Computed values

- Ag1 F4 Li1 (P2$_1$/c, #14), under uniaxial strain of +4.5% in the [100] direction, other dimensions fixed: PBEsol E$_{strain}$ 5.394 meV per atom, longitudinal stress in uniaxial tension (+) or compression (−) 2.654 GPa